Calculated properties

crystal & space group & case & functional & remark & result \\
\hline
NbO$_2$ & I4$_1$/a & vanadium replacing Nb, 1 of 8 replaced & AM05 & doubtful: the moment doesn't fit the electron count, so bands are partly filled on this k-mesh & total spin moment per cell 3.069 μB; max. atomic spin moment m$_s$ 1.982 μB \\
FeIP & Pmn2$_1$ & neutral vacant P site, 24-atom host supercell & DFT (r2SCAN) & - & total spin moment per cell 5 μB; max. atomic spin moment m$_s$ 2.112 μB \\
MgO$_6$Zn$_5$ & P3m1 & N replacing O (site 3 of 6), 16.7% N-doped & DFT-PBEsol & - & total spin moment per cell 0.949 μB \\
spinel LiNbO$_4$Zn & - & neutral Li-on-Nb antisite, 28-atom host supercell & DFT-PBE & - & total spin moment per cell 4 μB; max. atomic spin moment m$_s$ 1.014 μB \\
In$_3$N$_6$Sc$_2$Y & P3m1 & neutral vacant Sc site (site 1 of 2), 36-atom host supercell & DFT-PBEsol & doubtful: the moment doesn't fit the electron count, so bands are partly filled on this k-mesh & total spin moment per cell 1.39 μB; max. atomic spin moment m$_s$ 0.163 μB \\
ordered Sn$_{0.5}$Ge$_{0.5}$O$_2$ & Pnc2 & neutral vacant Ge site, 24-atom host supercell & DFT-PBEsol & - & total spin moment per cell 4 μB; max. atomic spin moment m$_s$ 0.468 μB \\
GeN$_4$Si$_2$ & Pm & neutral vacant N site (site 6 of 8), 28-atom host supercell & PBE+D3(BJ) & doubtful & total spin moment per cell 0.431 μB; max. atomic spin moment m$_s$ 0.095 μB \\
Hf$_2$Se$_6$Ti & P$\bar{3}$m1 & vanadium replacing Ti, 1 of 4 replaced & PBE+D3(BJ) & doubtful & total spin moment per cell 1.353 μB; max. atomic spin moment m$_s$ 1.238 μB \\
Sr2ZrTiO6 & I4/m & neutral Sr vacancy, 40-atom cell & r2SCAN+D3(BJ)-ATM & - & total spin moment per cell 2 μB; max. atomic spin moment m$_s$ 0.108 μB \\
ordered LiTa$_{0.5}$Nb$_{0.5}$O$_3$ & R3 & neutral vacant Li site (site 1 of 2), 40-atom host supercell & DFT-PBEsol & - & total spin moment per cell 0.999 μB; max. atomic spin moment m$_s$ 0.082 μB \\
ordered CdS$_{0.8}$Se$_{0.2}$ & Cm & Mn replacing Cd (site 3 of 5), 1 of 15 replaced & DFT-PBEsol & - & total spin moment per cell 5.001 μB; max. atomic spin moment m$_s$ 4.165 μB \\
ordered Sn$_{0.2}$Si$_{0.8}$C & R3m & neutral vacant Sn site, 40-atom host supercell & DFT-PBE & doubtful: the moment doesn't fit the electron count, so bands are partly filled on this k-mesh & total spin moment per cell 1.127 μB; max. atomic spin moment m$_s$ 0.340 μB \\